G0W0 with spin-orbit coupling gives orthorhombic ordered Mg$_{0.25}$Cd$_{0.75}$Te (Amm2) a theoretical band gap of 1.96 eV.